Simulation summary

* tetragonal Rh2NbIn (I4/mmm, tetragonal), (111) face: r²SCAN+rVV10 work function 4.38 eV
* rhombohedral Mg4Ag3Sn (R-3m, rhombohedral), (01-18) face: r²SCAN work function 4.04 eV